First-principles data

r²SCAN, from the optical spectrum run on Er2Cu2Pb (P4/mbm, no. 127) finished: ω_p,intra = 4.26 eV
r²SCAN, from the optical spectrum run on ScHf3N4 (Pm-3m, no. 221) finished: ω_p,intra = 8.10 eV
r²SCAN, from the optical spectrum run on Zr10Sn3Bi3 (P-62m, no. 189) finished: ω_p,intra = 2.35 eV
r²SCAN+rVV10, from the optical spectrum run on ZrGe (Pnma, no. 62) finished: ω_p,intra = 2.51 eV
r²SCAN, from the optical spectrum run on ZrNb2C (Cmmm, no. 65) finished: ω_p,intra = 4.00 eV
r²SCAN, from the optical spectrum run on TbS (Pm-3m, no. 221) finished: ω_p,intra = 5.06 eV
r²SCAN, from the optical spectrum run on Y3Te4 (R3m, no. 160) finished: ω_p,intra = 2.39 eV
r²SCAN+rVV10, from the optical spectrum run on Th2Cu2Sn (P4/mbm, no. 127) finished: ω_p,intra = 3.74 eV
PBEsol, from the optical spectrum run on Ti4CO5 (C2/m), wavelength: 633, thickness: 10 finished: ω_p,intra = 2.57 eV
r²SCAN+rVV10, from the optical spectrum run on Hf5Sn4 (P63/mcm) finished: ω_p,intra = 3.15 eV
r²SCAN, from the optical spectrum run on W2Mn3Si (P63/mmc, no. 194) finished: ω_p,intra = 1.97 eV
r²SCAN, from the optical spectrum run on ScNb2C3 (P-3m1, no. 164) finished: ω_p,intra = 4.69 eV